Crystal & System & Method & Remark & Result \\
\hline
bare Cu(111) & reaction NH3 → NH2* + H* (dissociative adsorption), 0.88 nm² cell & r2SCAN+rVV10 & - & Bader charge of the reacting N atom at the transition state -1.11 e; Bader charge of the reacting H atom at the transition state -0.01 e \\
cubic gallium monophosphide & F_P, charge +2, F relaxed off the site & PBEsol (partly with r2SCAN force constants) + T-matrix & not checked against measurements; the defect's scattering is probably a little low; a charged defect's resonance can depend on the cell's size & lowest resonant phonon-scattering frequency (sharp or broad, from the scattering phase shifts) 2.2 THz \\
m-hafnium(IV) oxide & F_i-Nb_Hf pair, charge +1, spin 1/2, about C1 symmetry, nucleus: Hf with 7 O at 2.06 to 2.27 Å and 1 F at 2.23 Å, 2.2 Å from the atom with the most spin & HSE & the isotropic part lacks core polarization & isotropic ¹⁷⁷Hf hyperfine coupling a -8.58 MHz; axial ¹⁷⁷Hf hyperfine coupling b (A∥ = a + 2b) 1.08 MHz \\
H interstitial in amorphous Ga-Zn-O (Ga:Zn = 1:2) & 156-atom sample no. 4, Fermi level at the conduction band minimum, against ½H2 & DD-PBE0 & a learned potential made the glass; not checked against measurements; includes a lasting rearrangement of the glass & formation energy at the most stable site (charge -1, as a hydroxyl beside two trapped electrons) -0.25 eV \\